Calculated properties

At the RPBE ΔSCF on r2SCAN+rVV10 geometries level, a surface Ti atom (bonded to 5 N, and to O of the adsorbate; 0.2 Å above the adsorbate-free surface's top heavy atom; one of 2 alike) beside reacted H2O2 (split into 2 × OH (on Ti)) on TiN(100) (clean surface) (adsorption density 0.86 nm⁻²) (remark: its lab check passed, but had no case like this; other products may be lower) shows a Ti 2p3/2 core-level shift with respect to the substrate line of 0.74 eV.